Crystal; Symmetry; Method; Remark; Result; measured
I6 Pb2 Zn1; P-31m, no. 162; r2SCAN+rVV10; doubtful: it includes the strain energy of another functional's geometry; formation energy from the elements -0.92 eV per atom; -
Ag2 Al1 In1 Sc2; Pm, no. 6; DFT-LDA; -; density of states within about 0.4 eV of the Fermi energy 0.705 states/eV per atom; -
hexagonal diamond silicon; -; r2SCANh; -; calculated smallest valence-to-conduction band gap at the same k-point 1.837 eV; Si (Fd-3m): smallest direct gap 3.4 eV (300 K)
La1 O8 Si2 Ta1; I-4m2, no. 119; SG4; -; mean atomic volume 11.7 Å3/atom; -
Ag1 Rh1 Se2; R-3m, no. 166; r2SCAN meta-GGA; doubtful; c 19.90 angstrom; -
N1 Nb1 Ta1; P31m, no. 157; DFT (PBEsol); -; formation energy from the elements -1.07 eV per atom; -
Ir3 Mg1 Nb2; P4/mmm, no. 123; PET-OMat-S (machine-learned potential); -; "C44 94.04 GPa; Voigt-Reuss-Hill Poisson ratio ν_VRH 0.318; longitudinal wave speed cL in a polycrystal 4.623 km/s; polycrystalline transverse sound velocity 2.390 km/s; Debye temperature (elastic) 316.2 K"; -
Al4P2AsSb; I-4; r2SCAN meta-GGA; -; formation energy from the elements -0.57 eV per atom; -